Computed values

We ran r2SCAN+rVV10 on melt-quenched amorphous Si0.832N0.168:H (5 at.% H, ρ = 2.418 g/cm³) (remark: a learned potential made the glass) and found that its harmonic heat capacity (100 K) is 0.271 J/(g K), its harmonic heat capacity (150 K) is 0.439 J/(g K), its harmonic heat capacity (200 K) is 0.570 J/(g K), its harmonic heat capacity (250 K) is 0.666 J/(g K), its harmonic heat capacity (300 K) is 0.736 J/(g K) and its harmonic heat capacity (400 K) is 0.828 J/(g K).
When melt-quenched amorphous silicon potassium oxide (Si0.79K0.21O1.685) is calculated with r2SCAN+rVV10 (remark: a learned potential made the glass), the harmonic heat capacity (500 K) is 0.935 J/(g K) and the harmonic heat capacity (600 K) is 0.992 J/(g K).
When melt-quenched amorphous silicon lanthanum aluminum oxide (Si0.6La0.26Al0.14O1.8) is calculated with r2SCAN+rVV10 (remark: a learned potential made the glass), the harmonic heat capacity (100 K) is 0.215 J/(g K), the harmonic heat capacity (150 K) is 0.321 J/(g K), the harmonic heat capacity (200 K) is 0.407 J/(g K), the harmonic heat capacity (250 K) is 0.477 J/(g K), the harmonic heat capacity (300 K) is 0.534 J/(g K) and the harmonic heat capacity (400 K) is 0.618 J/(g K).
When amorphous Ti92Nb8 oxide is calculated with r2SCAN+rVV10 (remark: a learned potential made the glass), the harmonic heat capacity (500 K) is 0.791 J/(g K) and the harmonic heat capacity (600 K) is 0.821 J/(g K).
We ran r²SCAN on a-Cu-Zr-Ni-B (29 at.% Zr, 16 at.% Ni and 11 at.% B, balance Cu) (remark: a learned potential made the glass) and found that its harmonic heat capacity (100 K) is 0.226 J/(g K), its harmonic heat capacity (150 K) is 0.288 J/(g K), its harmonic heat capacity (200 K) is 0.320 J/(g K), its harmonic heat capacity (250 K) is 0.339 J/(g K), its harmonic heat capacity (300 K) is 0.351 J/(g K) and its harmonic heat capacity (400 K) is 0.364 J/(g K).
We ran r2SCAN+rVV10 on amorphous Sb13In6Se81 (remark: a learned potential made the glass) and found that its harmonic heat capacity (100 K) is 0.215 J/(g K), its harmonic heat capacity (150 K) is 0.249 J/(g K), its harmonic heat capacity (200 K) is 0.264 J/(g K), its harmonic heat capacity (250 K) is 0.272 J/(g K), its harmonic heat capacity (300 K) is 0.276 J/(g K) and its harmonic heat capacity (400 K) is 0.281 J/(g K).
When melt-quenched amorphous SiMgLaON (28.8 at.% Si, 7 at.% Mg, 3.1 at.% La, 44.6 at.% O and 16.5 at.% N) is calculated with r2SCAN+rVV10 (remark: a learned potential made the glass), the harmonic heat capacity (100 K) is 0.220 J/(g K), the harmonic heat capacity (150 K) is 0.358 J/(g K), the harmonic heat capacity (200 K) is 0.475 J/(g K), the harmonic heat capacity (250 K) is 0.573 J/(g K), the harmonic heat capacity (300 K) is 0.653 J/(g K) and the harmonic heat capacity (400 K) is 0.772 J/(g K).
When a-Fe-B-Co-Mo (13 at.% B, 11 at.% Co and 10 at.% Mo, balance Fe) is calculated with r²SCAN (remark: a learned potential made the glass), the harmonic heat capacity (100 K) is 0.225 J/(g K), the harmonic heat capacity (150 K) is 0.311 J/(g K), the harmonic heat capacity (200 K) is 0.360 J/(g K), the harmonic heat capacity (250 K) is 0.389 J/(g K), the harmonic heat capacity (300 K) is 0.407 J/(g K) and the harmonic heat capacity (400 K) is 0.428 J/(g K).
We ran r2SCAN+rVV10 on amorphous C35Si35B30 at 2.308 g/cm³ (remark: a learned potential made the glass) and found that its harmonic heat capacity (500 K) is 1.15 J/(g K) and its harmonic heat capacity (600 K) is 1.22 J/(g K).
We ran r2SCAN+rVV10 on melt-quenched amorphous lanthanum tantalum titanium germanium oxide (La0.33Ta0.29Ti0.2Ge0.18O1.98) (remark: a learned potential made the glass) and found that its harmonic heat capacity (500 K) is 0.433 J/(g K) and its harmonic heat capacity (600 K) is 0.448 J/(g K).
We ran r2SCAN+rVV10 on melt-quenched amorphous Se-Si-Te (16 at.% Si and 11 at.% Te, balance Se) (remark: a learned potential made the glass) and found that its harmonic heat capacity (100 K) is 0.217 J/(g K), its harmonic heat capacity (150 K) is 0.258 J/(g K), its harmonic heat capacity (200 K) is 0.281 J/(g K), its harmonic heat capacity (250 K) is 0.295 J/(g K), its harmonic heat capacity (300 K) is 0.303 J/(g K) and its harmonic heat capacity (400 K) is 0.313 J/(g K).
When melt-quenched amorphous Se-Ga-Si-Ge (28 at.% Ga, 20 at.% Si and 8 at.% Ge, balance Se) is calculated with r2SCAN+rVV10 (remark: a learned potential made the glass), the harmonic heat capacity (500 K) is 0.368 J/(g K) and the harmonic heat capacity (600 K) is 0.371 J/(g K).
When melt-quenched amorphous silicon boron zinc oxide (Si0.51B0.25Zn0.24O1.635) is calculated with r2SCAN+rVV10 (remark: a learned potential made the glass; the cells have voids), the harmonic heat capacity (100 K) is 0.281 J/(g K), the harmonic heat capacity (150 K) is 0.408 J/(g K), the harmonic heat capacity (200 K) is 0.515 J/(g K), the harmonic heat capacity (250 K) is 0.604 J/(g K), the harmonic heat capacity (300 K) is 0.679 J/(g K) and the harmonic heat capacity (400 K) is 0.795 J/(g K).
We ran r2SCAN+rVV10 on melt-quenched amorphous Se-As-Ga (36 at.% As and 19 at.% Ga, balance Se) (remark: a learned potential made the glass) and found that its harmonic heat capacity (500 K) is 0.323 J/(g K) and its harmonic heat capacity (600 K) is 0.325 J/(g K).
When melt-quenched amorphous S-Te-Ge (44 at.% Te and 6 at.% Ge, balance S) is calculated with r2SCAN+rVV10 (remark: a learned potential made the glass), the harmonic heat capacity (500 K) is 0.317 J/(g K) and the harmonic heat capacity (600 K) is 0.320 J/(g K).
We ran r2SCAN+rVV10 on amorphous Si63Zn19Ti18 oxide (remark: a learned potential made the glass) and found that its harmonic heat capacity (500 K) is 0.843 J/(g K) and its harmonic heat capacity (600 K) is 0.890 J/(g K).
We ran r2SCAN+rVV10 on amorphous Si82Al18 oxynitride with 68% N (remark: a learned potential made the glass) and found that its harmonic heat capacity (100 K) is 0.181 J/(g K), its harmonic heat capacity (150 K) is 0.336 J/(g K), its harmonic heat capacity (200 K) is 0.479 J/(g K), its harmonic heat capacity (250 K) is 0.603 J/(g K), its harmonic heat capacity (300 K) is 0.707 J/(g K) and its harmonic heat capacity (400 K) is 0.863 J/(g K).
When amorphous Ge10Se90 is calculated with r2SCAN+rVV10 (remark: a learned potential made the glass), the harmonic heat capacity (100 K) is 0.226 J/(g K), the harmonic heat capacity (150 K) is 0.266 J/(g K), the harmonic heat capacity (200 K) is 0.286 J/(g K), the harmonic heat capacity (250 K) is 0.296 J/(g K), the harmonic heat capacity (300 K) is 0.303 J/(g K) and the harmonic heat capacity (400 K) is 0.309 J/(g K).
We ran r2SCAN+rVV10 on melt-quenched amorphous Te-Sb-Ge-Se (27 at.% Sb, 17 at.% Ge and 6 at.% Se, balance Te) (remark: a learned potential made the glass) and found that its harmonic heat capacity (500 K) is 0.217 J/(g K) and its harmonic heat capacity (600 K) is 0.218 J/(g K).
When melt-quenched amorphous Ta3N is calculated with r²SCAN (remark: a learned potential made the glass; some cells are partly ordered), the harmonic heat capacity (500 K) is 0.169 J/(g K) and the harmonic heat capacity (600 K) is 0.172 J/(g K).
When a-Co-Zr-B-Fe (17 at.% Zr, 15 at.% B and 12 at.% Fe, balance Co) is calculated with r²SCAN (remark: a learned potential made the glass), the harmonic heat capacity (500 K) is 0.418 J/(g K) and the harmonic heat capacity (600 K) is 0.424 J/(g K).
When amorphous Ga24Sb18Se58 is calculated with r2SCAN+rVV10 (remark: a learned potential made the glass), the harmonic heat capacity (100 K) is 0.209 J/(g K), the harmonic heat capacity (150 K) is 0.248 J/(g K), the harmonic heat capacity (200 K) is 0.266 J/(g K), the harmonic heat capacity (250 K) is 0.276 J/(g K), the harmonic heat capacity (300 K) is 0.282 J/(g K) and the harmonic heat capacity (400 K) is 0.287 J/(g K).
When amorphous Ga24Se76 is calculated with r2SCAN+rVV10 (remark: a learned potential made the glass), the harmonic heat capacity (500 K) is 0.319 J/(g K) and the harmonic heat capacity (600 K) is 0.321 J/(g K).
We ran r2SCAN+rVV10 on melt-quenched amorphous ZrHfBaON (21.3 at.% Zr, 15 at.% Hf, 3.2 at.% Ba, 30.3 at.% O and 30.3 at.% N) (remark: a learned potential made the glass) and found that its harmonic heat capacity (100 K) is 0.138 J/(g K), its harmonic heat capacity (150 K) is 0.204 J/(g K), its harmonic heat capacity (200 K) is 0.255 J/(g K), its harmonic heat capacity (250 K) is 0.293 J/(g K), its harmonic heat capacity (300 K) is 0.321 J/(g K) and its harmonic heat capacity (400 K) is 0.356 J/(g K).
When melt-quenched amorphous aluminum silicon oxide (Al0.92Si0.08O1.54) is calculated with r2SCAN+rVV10 (remark: a learned potential made the glass), the harmonic heat capacity (100 K) is 0.213 J/(g K), the harmonic heat capacity (150 K) is 0.387 J/(g K), the harmonic heat capacity (200 K) is 0.544 J/(g K), the harmonic heat capacity (250 K) is 0.675 J/(g K), the harmonic heat capacity (300 K) is 0.779 J/(g K) and the harmonic heat capacity (400 K) is 0.923 J/(g K).
When melt-quenched amorphous hafnium lead oxide (Hf0.93Pb0.07O1.93) is calculated with r2SCAN+rVV10 (remark: a learned potential made the glass), the harmonic heat capacity (100 K) is 0.116 J/(g K), the harmonic heat capacity (150 K) is 0.169 J/(g K), the harmonic heat capacity (200 K) is 0.211 J/(g K), the harmonic heat capacity (250 K) is 0.242 J/(g K), the harmonic heat capacity (300 K) is 0.265 J/(g K) and the harmonic heat capacity (400 K) is 0.294 J/(g K).
We ran r2SCAN+rVV10 on melt-quenched amorphous Te-Ge (14 at.% Ge, balance Te) (remark: a learned potential made the glass) and found that its harmonic heat capacity (500 K) is 0.206 J/(g K) and its harmonic heat capacity (600 K) is 0.207 J/(g K).
We ran r2SCAN+rVV10 on melt-quenched amorphous lanthanum zirconium germanium oxide (La0.51Zr0.42Ge0.07O1.745) (remark: a learned potential made the glass) and found that its harmonic heat capacity (500 K) is 0.441 J/(g K) and its harmonic heat capacity (600 K) is 0.452 J/(g K).
When melt-quenched amorphous Te-In-Ge (12 at.% In and 11 at.% Ge, balance Te) is calculated with r2SCAN+rVV10 (remark: a learned potential made the glass), the harmonic heat capacity (500 K) is 0.206 J/(g K) and the harmonic heat capacity (600 K) is 0.207 J/(g K).
When amorphous Mg39Al37Hf24 oxide is calculated with r2SCAN+rVV10 (remark: a learned potential made the glass), the harmonic heat capacity (100 K) is 0.170 J/(g K), the harmonic heat capacity (150 K) is 0.282 J/(g K), the harmonic heat capacity (200 K) is 0.375 J/(g K), the harmonic heat capacity (250 K) is 0.448 J/(g K), the harmonic heat capacity (300 K) is 0.504 J/(g K) and the harmonic heat capacity (400 K) is 0.576 J/(g K).
When amorphous La58Ba42 oxide is calculated with r2SCAN+rVV10 (remark: a learned potential made the glass), the harmonic heat capacity (500 K) is 0.343 J/(g K) and the harmonic heat capacity (600 K) is 0.348 J/(g K).
We ran r2SCAN+rVV10 on melt-quenched amorphous aluminum titanium scandium oxide (Al0.56Ti0.29Sc0.15O1.645) (remark: a learned potential made the glass) and found that its harmonic heat capacity (100 K) is 0.227 J/(g K), its harmonic heat capacity (150 K) is 0.390 J/(g K), its harmonic heat capacity (200 K) is 0.530 J/(g K), its harmonic heat capacity (250 K) is 0.641 J/(g K), its harmonic heat capacity (300 K) is 0.726 J/(g K) and its harmonic heat capacity (400 K) is 0.840 J/(g K).